Relaxed structures from a DFT study of interstitial H at the 90° Shockley partial in Ge (Fd-3m)

They can include metastable forms and reference structures, such as a clean host or a free molecule. Learned potentials proposed many of the starting structures, and made any amorphous part.

The defect in the dipole's cell (Ge576H, charge -1), relaxed in r2SCAN:
577
Lattice="19.6666 -19.7399 -0.006 21.9507 19.7399 -0.0039 0 0 16.0607" pbc="T T T"
Ge 17.203 -13.554 0.023
Ge 24.117 -13.555 0.035
Ge 19.511 -12.739 0.023
Ge 26.382 -12.68 0.033
Ge 12.486 -10.248 0.016
Ge 26.35 -10.243 -0.008
Ge 7.8 -6.952 0.04
Ge 10.131 -6.045 0.038
Ge 33.156 -2.88 0.013
Ge 36.962 2.892 0.046
Ge 32.246 3.641 0.017
Ge 32.16 6.123 0.011
Ge 34.473 7.006 0.02
Ge 27.425 9.435 -0.003
Ge 29.759 10.283 0.017
Ge 15.835 12.711 0.003
Ge 22.714 12.741 0.017
Ge 18.107 13.572 0.01
Ge 25.028 13.559 0.031
Ge 18.014 16.024 0.041
Ge 21.949 -16.856 0.074
Ge 17.314 -16.014 0.05
Ge 10.117 -3.522 0.063
Ge 5.28 -2.874 0.093
Ge 32.993 -0.391 0.102
Ge 39.694 -0.407 0.102
Ge 37.367 0.437 0.108
Ge 9.043 3.03 0.113
Ge 4.551 3.73 0.087
Ge 24.926 16.022 0.065
Ge 20.287 16.864 0.054
Ge 4.951 -0.412 0.241
Ge 2.602 0.422 0.157
Ge 9.487 0.651 0.54
Ge 11.857 0.67 1.499
Ge 16.433 -0.413 1.779
Ge 20.753 -3.706 1.929
Ge 13.723 -3.629 1.901
Ge 16.123 -2.863 1.904
Ge 23.08 -2.873 1.935
Ge 23.326 -0.415 1.898
Ge 18.789 0.415 1.852
Ge 25.663 0.401 1.899
Ge 26.102 2.837 1.92
Ge 19.097 2.867 1.906
Ge 12.309 3.051 1.869
Ge 28.547 3.556 1.914
Ge 21.434 3.705 1.924
Ge 14.62 3.761 1.889
Ge 14.68 6.201 1.929
Ge 16.979 7.009 1.949
Ge 10.126 7.11 1.946
Ge 13.704 -13.565 2.039
Ge 20.673 -13.565 2.038
Ge 16.022 -12.733 2.029
Ge 22.964 -12.735 2.037
Ge 15.983 -10.264 1.999
Ge 22.918 -10.281 2.001
Ge 29.778 -10.214 1.952
Ge 18.308 -9.452 1.994
Ge 11.296 -9.424 2.027
Ge 25.208 -9.439 1.998
Ge 32.078 -7.059 1.954
Ge 18.329 -6.988 1.959
Ge 25.22 -6.996 1.971
Ge 11.303 -6.915 2.034
Ge 20.655 -6.168 1.96
Ge 27.52 -6.188 1.962
Ge 34.348 -6.199 1.987
Ge 13.661 -6.114 1.955
Ge 27.564 -3.753 1.959
Ge 34.275 -3.76 2.002
Ge 29.876 -3.027 1.993
Ge 36.525 -2.881 2.042
Ge 28.575 6.065 1.955
Ge 21.547 6.167 1.954
Ge 30.926 6.915 2.01
Ge 23.881 6.986 1.965
Ge 30.927 9.424 2.023
Ge 16.997 9.456 1.979
Ge 23.912 9.452 1.993
Ge 12.432 10.262 1.952
Ge 19.292 10.289 1.988
Ge 26.244 10.266 2.004
Ge 19.253 12.744 2.016
Ge 26.217 12.742 2.034
Ge 21.549 13.568 2.028
Ge 18.495 -16.85 2.069
Ge 20.784 -16.022 2.075
Ge 6.59 -6.152 2.053
Ge 6.509 -3.676 2.089
Ge 8.826 -2.771 2.109
Ge 36.267 -0.417 2.113
Ge 40.774 0.428 2.124
Ge 33.445 2.815 2.057
Ge 5.696 2.894 2.106
Ge 35.749 3.706 2.059
Ge 7.916 3.827 2.109
Ge 7.857 6.26 2.052
Ge 21.445 16.025 2.06
Ge 23.737 16.851 2.078
Ge 30.367 -0.65 2.244
Ge 1.496 -0.422 2.157
Ge 33.935 0.377 2.194
Ge 6.055 0.441 2.278
Ge 8.433 -0.327 2.475
Ge 12.925 -0.31 3.581
Ge 15.32 0.428 3.763
Ge 17.265 -3.703 3.922
Ge 19.62 -2.88 3.932
Ge 12.555 -2.761 3.899
Ge 19.883 -0.422 3.877
Ge 26.7 -0.435 3.924
Ge 22.221 0.422 3.903
Ge 15.67 2.874 3.888
Ge 22.568 2.873 3.927
Ge 17.988 3.7 3.916
Ge 24.942 3.689 3.932
Ge 11.263 3.938 3.901
Ge 11.267 6.341 3.941
Ge 13.581 7.048 3.94
Ge 17.199 -13.562 4.042
Ge 19.507 -12.741 4.041
Ge 26.374 -12.696 4.049
Ge 12.456 -10.293 4.033
Ge 19.464 -10.281 4.007
Ge 26.336 -10.265 4.009
Ge 14.794 -9.455 4.002
Ge 21.772 -9.455 4.004
Ge 28.624 -9.453 3.967
Ge 14.818 -6.97 3.968
Ge 21.791 -6.997 3.973
Ge 28.616 -7.04 3.967
Ge 30.931 -6.343 3.975
Ge 17.169 -6.17 3.962
Ge 24.097 -6.162 3.974
Ge 30.92 -3.953 3.986
Ge 24.181 -3.707 3.951
Ge 33.131 -2.998 4.014
Ge 26.49 -2.889 3.959
Ge 32.519 -0.625 3.966
Ge 29.014 0.341 3.985
Ge 29.607 2.758 3.989
Ge 32.081 3.506 4.033
Ge 32.076 6.031 4.027
Ge 18.093 6.161 3.951
Ge 25.041 6.157 3.967
Ge 27.403 6.94 3.969
Ge 34.411 6.941 4.037
Ge 20.406 6.994 3.964
Ge 27.424 9.432 4.002
Ge 13.578 9.468 3.958
Ge 20.436 9.455 3.992
Ge 15.862 10.298 3.982
Ge 22.75 10.276 4.003
Ge 29.759 10.28 4.031
Ge 15.819 12.74 4.008
Ge 22.714 12.739 4.032
Ge 18.1 13.576 4.024
Ge 25.027 13.558 4.045
Ge 21.945 -16.863 4.091
Ge 17.304 -16.022 4.072
Ge 24.11 -13.566 4.051
Ge 7.801 -6.954 4.055
Ge 10.131 -6.045 4.054
Ge 10.119 -3.522 4.078
Ge 5.279 -2.875 4.109
Ge 39.65 -0.416 4.124
Ge 37.303 0.413 4.147
Ge 36.954 2.874 4.071
Ge 9.046 3.031 4.127
Ge 4.546 3.722 4.103
Ge 17.998 16.026 4.056
Ge 24.925 16.021 4.08
Ge 20.274 16.86 4.069
Ge 2.595 0.415 4.181
Ge 4.948 -0.414 4.261
Ge 9.494 0.652 4.553
Ge 11.863 0.672 5.513
Ge 30.304 -0.581 5.828
Ge 16.429 -0.413 5.801
Ge 20.748 -3.709 5.947
Ge 13.721 -3.631 5.917
Ge 29.858 -2.99 5.948
Ge 16.12 -2.865 5.922
Ge 23.304 -0.411 5.924
Ge 18.783 0.415 5.88
Ge 25.629 0.424 5.927
Ge 19.098 2.867 5.922
Ge 12.312 3.053 5.885
Ge 21.437 3.704 5.94
Ge 14.624 3.762 5.904
Ge 14.682 6.202 5.943
Ge 13.667 -13.613 6.049
Ge 15.992 -12.76 6.04
Ge 15.968 -10.285 6.013
Ge 22.914 -10.286 6.016
Ge 29.778 -10.226 5.969
Ge 18.296 -9.464 6.008
Ge 11.289 -9.43 6.042
Ge 25.202 -9.444 6.012
Ge 32.086 -7.098 5.975
Ge 18.323 -6.998 5.975
Ge 25.213 -7.002 5.984
Ge 11.301 -6.919 6.049
Ge 20.649 -6.172 5.976
Ge 27.508 -6.195 5.969
Ge 34.338 -6.196 6.013
Ge 13.658 -6.118 5.971
Ge 27.57 -3.761 5.958
Ge 34.272 -3.752 6.038
Ge 23.074 -2.869 5.955
Ge 33.349 2.739 6.048
Ge 26.053 2.865 5.961
Ge 28.455 3.655 5.98
Ge 28.54 6.128 6.001
Ge 21.548 6.167 5.969
Ge 30.909 6.906 6.034
Ge 16.981 7.011 5.959
Ge 23.883 6.985 5.979
Ge 10.126 7.102 5.962
Ge 30.923 9.417 6.04
Ge 16.996 9.46 5.985
Ge 23.913 9.451 6.007
Ge 12.437 10.232 5.975
Ge 19.293 10.288 6.002
Ge 26.246 10.263 6.016
Ge 19.249 12.744 6.029
Ge 26.218 12.738 6.045
Ge 21.547 13.565 6.043
Ge 18.491 -16.857 6.084
Ge 20.78 -16.027 6.09
Ge 20.67 -13.57 6.054
Ge 22.96 -12.74 6.053
Ge 6.59 -6.154 6.067
Ge 6.511 -3.678 6.103
Ge 36.516 -2.862 6.053
Ge 8.828 -2.772 6.122
Ge 36.079 -0.419 6.113
Ge 33.589 0.244 6.097
Ge 40.744 0.417 6.14
Ge 5.698 2.891 6.12
Ge 35.678 3.647 6.06
Ge 7.917 3.824 6.123
Ge 7.857 6.254 6.067
Ge 21.439 16.022 6.072
Ge 23.733 16.847 6.094
Ge 1.477 -0.427 6.177
Ge 6.064 0.439 6.289
Ge 8.44 -0.328 6.487
Ge 12.923 -0.309 7.599
Ge 29.092 0.316 7.773
Ge 15.316 0.43 7.782
Ge 30.921 -3.933 7.937
Ge 17.265 -3.703 7.938
Ge 12.553 -2.761 7.915
Ge 19.887 -0.421 7.904
Ge 26.747 -0.425 7.906
Ge 22.228 0.426 7.939
Ge 15.672 2.877 7.906
Ge 17.992 3.704 7.934
Ge 11.263 3.935 7.918
Ge 12.454 -10.296 8.046
Ge 19.46 -10.284 8.02
Ge 26.339 -10.262 8.021
Ge 14.791 -9.458 8.016
Ge 21.769 -9.456 8.018
Ge 28.627 -9.45 7.979
Ge 14.818 -6.972 7.983
Ge 21.792 -6.996 7.988
Ge 28.621 -7.035 7.972
Ge 30.933 -6.329 7.967
Ge 17.169 -6.171 7.977
Ge 24.098 -6.159 7.986
Ge 24.191 -3.703 7.964
Ge 19.62 -2.878 7.95
Ge 26.501 -2.879 7.952
Ge 29.606 2.75 7.97
Ge 22.554 2.879 7.957
Ge 32.074 3.492 8.046
Ge 24.915 3.705 7.971
Ge 32.075 6.021 8.048
Ge 18.093 6.165 7.966
Ge 25.03 6.17 7.995
Ge 11.267 6.336 7.958
Ge 34.407 6.936 8.048
Ge 13.582 7.038 7.96
Ge 20.41 6.992 7.981
Ge 27.382 6.976 8.01
Ge 13.582 9.455 7.981
Ge 20.437 9.453 8.006
Ge 27.415 9.454 8.032
Ge 15.865 10.285 7.995
Ge 22.752 10.272 8.021
Ge 29.757 10.282 8.048
Ge 15.824 12.723 8.017
Ge 22.715 12.735 8.046
Ge 18.098 13.576 8.037
Ge 21.952 -16.862 8.101
Ge 17.288 -16.031 8.077
Ge 17.188 -13.57 8.051
Ge 24.114 -13.564 8.065
Ge 19.499 -12.746 8.052
Ge 26.377 -12.694 8.063
Ge 7.801 -6.953 8.07
Ge 10.13 -6.045 8.068
Ge 10.118 -3.522 8.093
Ge 33.134 -2.996 8.071
Ge 5.281 -2.878 8.121
Ge 39.598 -0.42 8.134
Ge 37.218 0.397 8.127
Ge 36.929 2.864 8.071
Ge 9.045 3.028 8.143
Ge 4.551 3.724 8.116
Ge 25.031 13.549 8.061
Ge 17.994 16.028 8.061
Ge 24.928 16.013 8.093
Ge 20.269 16.861 8.081
Ge 2.611 0.417 8.18
Ge 32.595 -0.613 8.315
Ge 4.957 -0.416 8.268
Ge 9.492 0.65 8.57
Ge 11.859 0.671 9.53
Ge 30.306 -0.651 9.618
Ge 16.428 -0.413 9.819
Ge 13.72 -3.631 9.931
Ge 29.894 -3.041 9.937
Ge 16.119 -2.864 9.937
Ge 23.353 -0.41 9.942
Ge 18.782 0.418 9.901
Ge 25.702 0.421 9.936
Ge 19.098 2.87 9.945
Ge 12.31 3.052 9.901
Ge 14.622 3.762 9.922
Ge 15.973 -10.277 10.027
Ge 22.92 -10.28 10.029
Ge 29.778 -10.223 9.983
Ge 18.301 -9.459 10.022
Ge 25.209 -9.437 10.024
Ge 32.083 -7.084 9.979
Ge 18.327 -6.993 9.99
Ge 25.223 -6.993 9.995
Ge 20.655 -6.167 9.991
Ge 27.522 -6.188 9.977
Ge 34.354 -6.231 10.03
Ge 13.658 -6.117 9.985
Ge 27.58 -3.75 9.955
Ge 20.756 -3.705 9.962
Ge 23.085 -2.865 9.967
Ge 26.069 2.866 9.975
Ge 28.473 3.642 9.98
Ge 21.436 3.706 9.972
Ge 28.547 6.12 10.012
Ge 14.681 6.202 9.965
Ge 21.547 6.168 9.992
Ge 30.911 6.912 10.048
Ge 16.98 7.012 9.977
Ge 23.882 6.985 10.011
Ge 10.126 7.104 9.978
Ge 16.996 9.46 10.004
Ge 23.912 9.452 10.031
Ge 12.434 10.243 9.986
Ge 19.293 10.287 10.015
Ge 19.252 12.742 10.039
Ge 18.498 -16.852 10.084
Ge 20.786 -16.022 10.097
Ge 13.678 -13.593 10.062
Ge 20.674 -13.565 10.063
Ge 16.003 -12.75 10.054
Ge 22.965 -12.735 10.064
Ge 11.291 -9.428 10.055
Ge 11.302 -6.917 10.063
Ge 6.589 -6.153 10.083
Ge 34.291 -3.801 10.055
Ge 6.51 -3.677 10.118
Ge 36.522 -2.885 10.076
Ge 8.827 -2.772 10.138
Ge 40.773 0.424 10.111
Ge 33.386 2.77 10.076
Ge 5.697 2.892 10.135
Ge 35.709 3.672 10.071
Ge 7.917 3.825 10.139
Ge 7.857 6.256 10.082
Ge 30.923 9.422 10.055
Ge 26.245 10.262 10.051
Ge 26.218 12.738 10.071
Ge 21.549 13.564 10.054
Ge 21.443 16.021 10.081
Ge 23.737 16.847 10.102
Ge 1.496 -0.426 10.166
Ge 36.148 -0.432 10.183
Ge 33.739 0.308 10.278
Ge 6.061 0.44 10.303
Ge 8.436 -0.328 10.504
Ge 12.919 -0.31 11.614
Ge 29.307 0.323 11.744
Ge 15.311 0.429 11.797
Ge 12.552 -2.761 11.929
Ge 19.902 -0.42 11.916
Ge 26.892 -0.425 11.889
Ge 22.251 0.421 11.948
Ge 15.667 2.875 11.922
Ge 17.984 3.705 11.949
Ge 11.262 3.938 11.934
Ge 19.472 -10.273 12.034
Ge 26.344 -10.255 12.035
Ge 14.799 -9.447 12.031
Ge 21.78 -9.446 12.031
Ge 28.632 -9.439 11.994
Ge 14.822 -6.964 11.997
Ge 21.804 -6.987 12.001
Ge 28.63 -7.021 11.986
Ge 30.944 -6.311 11.98
Ge 17.172 -6.166 11.991
Ge 24.113 -6.149 11.999
Ge 30.952 -3.909 11.965
Ge 17.268 -3.7 11.952
Ge 24.209 -3.691 11.972
Ge 19.624 -2.876 11.963
Ge 26.529 -2.868 11.956
Ge 29.677 2.772 11.961
Ge 22.576 2.874 11.98
Ge 24.952 3.686 12.004
Ge 18.091 6.165 11.982
Ge 25.043 6.154 12.019
Ge 11.267 6.341 11.974
Ge 27.407 6.932 12.045
Ge 20.404 6.997 11.998
Ge 13.579 7.052 11.977
Ge 13.576 9.474 12
Ge 20.434 9.457 12.023
Ge 15.867 10.285 12.018
Ge 22.749 10.278 12.038
Ge 15.831 12.721 12.047
Ge 21.948 -16.86 12.115
Ge 17.32 -16.012 12.086
Ge 17.207 -13.552 12.063
Ge 24.114 -13.561 12.079
Ge 19.515 -12.733 12.065
Ge 26.379 -12.689 12.077
Ge 12.462 -10.281 12.06
Ge 7.8 -6.952 12.085
Ge 10.13 -6.045 12.083
Ge 10.117 -3.522 12.108
Ge 33.193 -3.025 12.088
Ge 5.28 -2.874 12.137
Ge 39.696 -0.412 12.121
Ge 37.371 0.431 12.109
Ge 36.973 2.887 12.076
Ge 32.121 3.541 12.061
Ge 4.549 3.726 12.13
Ge 32.093 6.056 12.062
Ge 34.426 6.958 12.063
Ge 27.426 9.427 12.058
Ge 29.758 10.283 12.064
Ge 22.714 12.741 12.062
Ge 18.108 13.568 12.052
Ge 25.027 13.559 12.077
Ge 18.011 16.017 12.079
Ge 24.925 16.021 12.108
Ge 20.285 16.859 12.093
Ge 2.6 0.418 12.191
Ge 9.045 3.031 12.159
Ge 4.951 -0.413 12.282
Ge 32.765 -0.64 12.41
Ge 9.489 0.652 12.586
Ge 11.857 0.671 13.545
Ge 30.493 -0.651 13.637
Ge 16.428 -0.413 13.829
Ge 13.721 -3.628 13.946
Ge 23.398 -0.416 13.937
Ge 18.781 0.418 13.906
Ge 25.773 0.388 13.927
Ge 12.308 3.051 13.916
Ge 14.619 3.762 13.936
Ge 15.987 -10.258 14.041
Ge 22.925 -10.274 14.045
Ge 29.78 -10.212 14
Ge 18.312 -9.447 14.036
Ge 25.216 -9.429 14.039
Ge 18.334 -6.984 14.002
Ge 25.232 -6.984 14.011
Ge 32.08 -7.049 14.01
Ge 20.661 -6.163 14.003
Ge 27.535 -6.17 13.993
Ge 13.661 -6.113 14
Ge 20.763 -3.701 13.971
Ge 27.586 -3.729 13.972
Ge 29.906 -3.007 13.957
Ge 16.121 -2.863 13.951
Ge 23.095 -2.869 13.977
Ge 26.124 2.833 14.009
Ge 19.095 2.87 13.955
Ge 28.572 3.535 14.043
Ge 21.432 3.708 13.977
Ge 14.679 6.203 13.977
Ge 21.545 6.17 14.003
Ge 16.979 7.008 13.993
Ge 23.88 6.988 14.019
Ge 10.126 7.112 13.994
Ge 16.998 9.454 14.021
Ge 23.912 9.454 14.043
Ge 12.431 10.269 14.009
Ge 19.293 10.288 14.033
Ge 18.499 -16.846 14.107
Ge 20.788 -16.018 14.116
Ge 13.712 -13.554 14.074
Ge 20.677 -13.561 14.081
Ge 16.03 -12.726 14.066
Ge 22.968 -12.73 14.08
Ge 11.297 -9.421 14.071
Ge 11.303 -6.913 14.078
Ge 6.589 -6.151 14.098
Ge 34.361 -6.22 14.061
Ge 34.297 -3.788 14.104
Ge 6.509 -3.676 14.134
Ge 36.54 -2.891 14.086
Ge 36.354 -0.42 14.134
Ge 40.781 0.43 14.146
Ge 33.47 2.823 14.063
Ge 35.767 3.719 14.076
Ge 28.585 6.053 14.053
Ge 7.858 6.261 14.098
Ge 30.929 6.921 14.069
Ge 30.927 9.428 14.069
Ge 26.244 10.267 14.057
Ge 19.254 12.743 14.06
Ge 26.216 12.742 14.081
Ge 21.55 13.568 14.072
Ge 21.446 16.025 14.101
Ge 23.738 16.852 14.121
Ge 8.826 -2.771 14.153
Ge 1.501 -0.42 14.193
Ge 34.064 0.403 14.16
Ge 5.696 2.895 14.15
Ge 7.916 3.829 14.154
Ge 6.056 0.442 14.319
Ge 8.433 -0.327 14.519
Ge 12.919 -0.311 15.628
Ge 15.313 0.428 15.809
Ge 12.553 -2.762 15.945
Ge 19.907 -0.418 15.913
Ge 22.258 0.423 15.935
Ge 15.667 2.875 15.934
Ge 11.26 3.937 15.948
Ge 21.771 -9.46 16.048
Ge 14.817 -9.426 16.047
Ge 28.639 -9.418 16.01
Ge 21.786 -7.007 16.017
Ge 28.64 -6.993 16.009
Ge 14.832 -6.95 16.012
Ge 17.181 -6.157 16.005
Ge 24.09 -6.186 16.017
Ge 30.947 -6.24 16.013
Ge 30.938 -3.817 16.015
Ge 17.275 -3.694 15.964
Ge 24.164 -3.744 15.992
Ge 26.469 -2.965 15.994
Ge 19.631 -2.873 15.974
Ge 26.692 -0.556 15.976
H 28.217 -0.27 16.017
Ge 30.608 0.308 15.986
Ge 29.928 2.742 16.021
Ge 22.57 2.876 15.978
Ge 17.985 3.703 15.963
Ge 24.94 3.687 15.991
Ge 18.091 6.164 15.998
Ge 25.041 6.156 16.019
Ge 11.265 6.339 15.988
Ge 27.401 6.943 16.033
Ge 13.578 7.048 15.989
Ge 20.404 6.996 16.011
Ge 13.577 9.469 16.009
Ge 20.435 9.456 16.039
Ge 15.869 10.277 16.033
Ge 19.464 -10.28 16.05
Ge 22.749 10.279 16.051
